* WS3 in Pm-3m: HSE computed electronic band gap 0.0 eV
* LaYAl2O6 in P4/mmm: GGA-PBEsol lowest zone-centre optic mode frequency (negative when imaginary) -75.93 cm⁻¹, ε∞ (isotropic average) 4.756